Calculations on a boron–carbon defect pair (B_{Al}–C_{N}) in 2H-AlN (charge +2, Cs symmetry, atom: the defect's C, with 1 B, 1 N and 2 Al as neighbours) with DFT (r2SCAN) yield an on-site IFC along the stiffest principal axis (rest of the lattice fixed) of 33.9 eV/Å², a self-force constant along the middle principal axis with the rest of the lattice frozen of 12.2 eV/Å² and a self-force constant along the softest principal axis with the rest of the lattice frozen of 8.41 eV/Å².